First-principles data

bare Ru(0001), reaction [C5H6O2]H* + HfCl4 → [C5H6O2]HfCl3* + HCl at a full inhibitor layer of acetylacetone (enol) (bound by Hacac → C5H7O2* + ½ H2; 2.5 per nm²), 1.57 nm² cell | r2SCAN+rVV10 | dTS(H–Cl), reacting atoms 1.35 Å | dTS(Hf–O), reacting atoms 2.16 Å | dTS(O–H), reacting atoms 1.63 Å | dTS(Hf–Cl), reacting atoms 2.74 Å
GaCl3 adsorbed on silicon (100)-(2×1) terminated with one Cl per dimer atom, non-dissociative adsorption, θ = 0.85 nm⁻² | ωB97M-V//r2SCAN+rVV10 (remark: not checked against measurements; counts from the monomer, though the vapour can be largely dimers) | Ead (negative values indicate attraction to the surface) -0.43 eV
wet-etch step in which H3PO4 in water breaks the Si-O bond of the SiO2 cluster model SiF3-OSi(OH)F2, 3 additional explicit water molecules, 1 M etchant, associative mechanism | PBE0-D3(BJ)/SMD//B3LYP-D4 (remark: this method missed its lab check) | effective activation Gibbs energy at 25 °C (maximum rise above the lowest preceding minimum, reactants included) 52.5 kJ mol⁻¹ | log10 of the per-bond transition state theory rate in s⁻¹ at 25 °C in 1 M etchant 3.6
the reaction CH3C(CH2)OH* → CH3C(CH)OH* + H* on Ir(211) | RPBE//rev-vdW-DF2 (remark: not checked against measurements) | reaction energy with each species adsorbed separately -0.50 eV
Si0.5Ge0.5(100)-(2×1), with one H on each dimer atom, etch step (*Ge)(*GeH)(*Si)SiH + H2O(g) + H2O(g) → (*Ge)(*GeH)(*Si)Si(OH) + H2(g) + H2O(g) (H2O replacing H, with a second H2O as the proton's relay), starting geometry around one Si atom: bonds of 1.49 Å (Si-H), 2.36 Å (Si-Si), 2.40 and 2.45 Å (Si-Ge), in a cell of 1.22 nm² | HSE06-D3(BJ)//r2SCAN+rVV10 (remark: not checked against measurements; one random arrangement of the alloy) | joint adsorption energy of both molecules prior to reaction, with negative values for bound states -0.59 eV | overall reaction energy, separated reactants to separated products -0.48 eV | E(adsorbed products) − E(separated reactants) -0.96 eV | E_des,total (both gaseous products) 0.47 eV
gaseous NHF2, name: difluoroamine | ωB97M-V without VV10//ωB97X-D3(BJ) | permanent electric dipole moment 1.92 D | orientationally averaged static electronic polarizability 2.45 Å³
β-Ga2O3 (space group C2/m, monoclinic), O–Si defect pair (O_i–Si_Ga), charge +1, on the Ga site with 4 O at 1.84 to 1.87 Å and the O site with 3 Ga at 1.84 to 1.94 Å, atom: O with 1 O at 1.44 Å and 2 Ga at 1.93 Å, bonded to the defect's own O | r2SCAN ΔSCF (remark: such values missed their lab check) | O 1s BE shift referenced to the same crystallographic site in the pristine host 2.46 eV | O 1s core-level shift with respect to the site-averaged pristine bulk value 2.23 eV | initial-state contribution to the O 1s core-level shift relative to the same site in the perfect crystal 2.25 eV | final-state relaxation contribution to the O 1s BE shift from the perfect-lattice value at the same site 0.21 eV
the transition state of the gas-phase reaction Si(OCH3)3(CH2CH2CH3) + Si(OH)(OSiH3)3 → Si(OCH3)2(CH2CH2CH3)(OSi(OSiH3)3) + CH3OH, singlet path; second reactant: a molecular model of a lone silanol; surface modeled: silica | ωB97X-D3(BJ) | imaginary-mode wavenumber (magnitude) 858 cm-1 | Σq_Hirshfeld (atoms of reactant 1) 0.14 e
GaSe/Ga2Se3 heterobilayer with polar α-In2Se3-type Ga2Se3, 1×1/1×1 interface, polar sheet strained to commensurability, its P toward GaSe, contact on its CN = 4 side | rev-vdW-DF2 (remark: not checked against measurements) | calculated band gap 0.72 eV
gaseous cyclo[C(CH3)CH2CH2CHCHCH], 10 Pa in 100 Pa of N2 | unimolecular rate theory on CCSD(T)//PBE0-D3(BJ) (remark: the same calculation in ωB97M-V missed its lab check on main-group rates; faster routes may be missing) | common logarithm of the upper bound to the total one-step unimolecular thermal decomposition rate in s⁻¹ at 100 °C -27.7 | common logarithm of the upper bound to the total one-step unimolecular thermal decomposition rate in s⁻¹ at 200 °C -18.3 | common logarithm of the upper bound to the total one-step unimolecular thermal decomposition rate in s⁻¹ at 300 °C -12.1 | common logarithm of the upper bound to the total one-step unimolecular thermal decomposition rate in s⁻¹ at 400 °C -7.8 | temperature at which the upper bound on the total single-step unimolecular decomposition rate constant reaches 0.01 s⁻¹ 600 °C
alpha-cristobalite SiO2 (101) surface carrying 4.9 × 10¹⁴ single silanols/cm², band of the Hf-O stretch of OH bonded to Hf (mixed with the bend of OH bonded to Hf; the 2nd highest in wavenumber of 3 such; one mode per cell) at the reacting site before the step Hf-O-H* + HfCl4 → Hf-O-HfCl3* + HCl (earlier: HfCl4 binds at O-H and loses Cl as HCl, then H2O replaces the grafted group's Cl with OH, releasing HCl (three times)), computational cell 1.6 nm² in area | r2SCAN+rVV10 (remark: such values missed their lab check in r2SCAN+rVV10; less sure, as it couples to atoms that were held) | ω_harm 617 cm-1
gas-phase reaction SnH3(CF3) → SnH2 + CHF3 | ωB97M(2)//PBE0-D3(BJ) (remark: not checked against measurements) | ΔH^‡(298 K), single step 240.2 kJ mol⁻¹
amorphous Si3N4 with surface densities of 4.3 NH2 and 4.3 NH per nm², H2 adsorbed on a full inhibitor layer of acetic acid (bound by AcOH + NH2* → C2H3O2* + NH3; 4.3 per nm²), 1.16 nm² supercell, gas pressure 10 Pa | transition-state theory on r2SCAN+rVV10 (remark: this method missed its lab check on layers' densities and losses; one patch of a glass that a learned potential made; the slab has a lower form) | log10 of the equilibrium fractional coverage by the intact molecule at 250 °C, ignoring reactions -7.4
amorphous In-Ga-Zn-O (In:Ga:Zn = 1:1:4), O atom (bonded to 1 In, 1 Ga and 1 Zn; 2.91 Å from the defect) at an O vacancy holding two H (charge +2; as one H on metal and a hydroxyl; the missing O was bonded to 1 In and 3 Zn; nearest metals Zn at 1.9 Å, Zn at 2.0 Å, Zn at 2.4 Å, In at 2.6 Å and Ga at 3.1 Å) | LAK on r2SCAN geometries (remark: such values missed their lab check; a learned potential made the glass) | ¹⁷O quadrupolar coupling constant C_Q 5.00 MHz
hexagonal La2O3 (space group P-3m1), B migration by the vacancy mechanism, path: the lowest for long-range travel within one plane, on La's site, paired with a vacancy of La, charge -3 | r2SCAN (remark: a rival form or path lies close; not checked against measurements) | diffusion barrier at -1.5% volume change under isotropic (hydrostatic) strain 1.464 eV | diffusion barrier at +1.5% volume change under isotropic (hydrostatic) strain 1.513 eV | migration energy at +1% strain under uniaxial stress along [100], most favorable orientation 1.553 eV
one Zr atom on free-standing graphene with a four-atom hole (one C and its three neighbours) whose 6 rim atoms each carry one H, at its deepest site | r2SCAN+rVV10 | atom-to-midplane distance of the sheet 0.07 Å | net Bader charge of Zr 1.44 e | Hirshfeld spin moment of Zr 0.14 μ_B | net spin magnetization 0 μ_B | distance of closest approach between Zr and H atoms 2.12 Å | distance of closest approach between Zr and C atoms 2.24 Å
perovskite SrTiO3/BaTiO3 (111) superlattice, cation planes per layer: 1/1, stress: 0, space group: R3m, axes: pseudocubic, a ≤ b ≤ c | r2SCAN+rVV10 (remark: not checked against measurements; omits the quantum motion that keeps real SrTiO3 non-polar) | average polar displacement of Ti along a 0.077 Å | mean Ti polar displacement ⟨ub⟩ 0.077 Å | c component of the average Ti polar displacement 0.077 Å
amorphous InGaZnO4 (a-InGaZnO4), Ga atom (neighbours O at 1.85, 1.87, 1.89 and 1.95 Å; nearest metal Zn at 3.12 Å; 3.78 Å from the defect) at an O vacancy (charge +2; the missing O was bonded to 3 In and 1 Ga; nearest metals In at 2.2 Å, Ga at 2.2 Å, In at 2.4 Å, In at 2.9 Å and Zn at 3.5 Å) | HSE06 ΔSCF on r2SCAN geometries (remark: not checked against measurements; a learned potential made the glass; without the cell's charged background, about 0.2 eV higher per unit of positive charge) | XPS chemical shift ΔEb of the Ga 2p level relative to its mean in the defect-free film 0.91 eV
hydrogenated amorphous silicon nitride (SiN:H) with 20% H (modelled as Si44N62H26), reaction Si-H + H2S → Si-SH + H2 of one molecule with one Si-H bond, at one 1.48 Å bond picked for a low product, with the attacked Si bonded to 1 H and 3 N, and the leaving H to 1 Si, before the molecule comes | r2SCAN+rVV10 (remark: the glass is a bond-switching model) | attacked-Si Bader charge 2.96 e | Bader charge of the leaving hydrogen -0.66 e
gas-phase negative ion formation via e⁻ + SnClI2 → SnClI⁻ + I | CCSD(T)//ωB97X-D3(BJ) (remark: not checked against measurements) | Eth (thermochemical, 0 K) -0.93 eV
gaseous AsHF2, name: difluoroarsine | r2SCAN-D4//ωB97X-D3(BJ) (remark: this method's mean absolute error is over its lab check's limit) | IP_vert 11.06 eV
H atom transfer from adsorbed Si3H8 to the Si-terminated (112) surface of tetragonal MoSi2, leaving SiH3SiHSiH3* | r2SCAN+rVV10//rev-vdW-DF2 (remark: the same calculation in rev-vdW-DF2 missed its lab check) | forward activation barrier from the adsorbed reactant 0.33 eV | apparent activation energy relative to the gas-phase reactant -0.19 eV
gaseous W(CO)2(N2), name: dicarbonyl(dinitrogen)tungsten | PBE0-D3(BJ)//ωB97X-D3(BJ) | S–T gap E_triplet − E_singlet (without ZPVE) 0.43 eV
RuCl4* + AlCl3* → AlCl4* + RuCl3* step on the (100) surface of RuAl with Al termination | rev-vdW-DF2 (remark: close to its periodic image, so may depend on the cell's size) | TS Ru···Cl distance (bond cleavage) 3.22 Å | Cl-Al bond length in the transition state (forming bond) 4.36 Å | transition-state imaginary-mode wavenumber with immobile slab atoms, sign dropped 56 cm-1 | q_ads(TS), net Bader charge -3.30 e | ZPE difference between transition state and initial state -0.01 eV
zirconium-doped tetragonal HfO2 (P42/nmc) at 75% cation substitution, dopants stacked in consecutive adjacent cation planes normal to the polar structure's b axis, Zr24Hf8O64 supercell, zero stress | HSE06 | calculated band gap (counting any defect levels) 5.85 eV
clean W(110) surface, pentakis(dimethylamido)tantalum adsorbed on a full inhibitor layer of (dimethylamino)trimethylsilane (bound by SiMe3(NMe2) → SiC5H14N* + ½ H2; 2.0 per nm²), 1.48 nm² supercell, gas pressure 10 Pa | transition-state theory on optB88-vdW//r2SCAN+rVV10 (remark: not checked against measurements; with estimated vibrations) | log10 of the equilibrium fractional coverage by the intact molecule at 250 °C, ignoring reactions -8.5
gaseous Zn(nBu), name: butylzinc | ωB97M-V//ωB97X-D3(BJ) | Zn 4s character of the excess-electron orbital in the relaxed anion 46 % | C 2p character of the excess-electron orbital in the relaxed anion 28 % | C 2s character of the excess-electron orbital in the relaxed anion 6 % | residual weight of the relaxed anion's extra-electron orbital after projecting out the occupied free-atom shells 17 % | RMS radius of the excess-electron orbital in the relaxed anion 2.4 Å
a-Ta2O5 (4.7 OH/nm²), bis(acetylacetonato)dicarbonylruthenium adsorbed, 1.27 nm² of surface per supercell | transition-state theory on ωB97M-V//r2SCAN+rVV10 (remark: not checked against measurements; crowded by its periodic images; one patch of a glass that a learned potential made; the slab has a lower form) | Arrhenius activation energy of molecular desorption at 250 °C 1.71 eV | log10 of the rate coefficient for molecular desorption in s⁻¹ at 150 °C 0.9 | log10 of the rate coefficient for molecular desorption in s⁻¹ at 250 °C 4.8 | log10 of the rate coefficient for molecular desorption in s⁻¹ at 350 °C 7.5 | log10 of the rate coefficient for molecular desorption in s⁻¹ at 450 °C 9.4
the (10-11)[1-210] symmetric tilt grain boundary in AlB2-type TiB2 | r2SCAN (remark: not checked against measurements) | grain-boundary energy γGB 2.985 J m⁻² | areal excess volume 0.23 Å
the aqueous equilibrium [NbO(OH)4(H2O)]⁻ + C2H4O2 ⇌ [NbO(C2H3O2)(OH)3(H2O)]⁻ + H2O, ligand, in any protonation state: acetate | r2SCAN-D4/SMD//B3LYP-D4 with 12 explicit outer waters (remark: not checked against measurements, and ωB97M-V/SMD's mean absolute error on binding constants is 1.8 log units) | logarithmic equilibrium constant log K at 25 °C 3.8
interstitial F in non-crystalline In2O3, at a site where it rests at charge -1 as a fluoride ion, with F bonded to In at 2.23 Å, In at 2.40 Å, In at 2.41 Å, In at 2.58 Å, Fermi level at the conduction band minimum, against ½F2 | DD-PBE0 (remark: a learned potential made the glass; not checked against measurements; one site in one model) | formation energy in charge state -1 -3.58 eV
an adlayer of MoCp on Si-terminated Mo3Si(110), 2.03 nm² cell | optB88-vdW//rev-vdW-DF2 (remark: not checked against measurements; a forced packing, past saturation) | adlayer formation energy per adsorbate at 4.4/nm², with bulk Mo, gaseous CH4 and gaseous H2 as reference states 5.25 eV | adlayer formation energy per adsorbate at 5.9/nm², with bulk Mo, gaseous CH4 and gaseous H2 as reference states 5.90 eV